Computed values

Within r2SCAN+rVV10, a surface W atom (bonded to 10 W, and to Hf of the adsorbate; level with the adsorbate-free surface's top heavy atom) beside intact adsorbed HfCl4 on pristine tungsten (110) substrate (coverage 0.88 per nm²) is found to have a shortest bond length W-W of 2.65 Å, a longest bond length W-W of 3.27 Å and a bond length W-Hf (to the adsorbate) of 2.76 Å.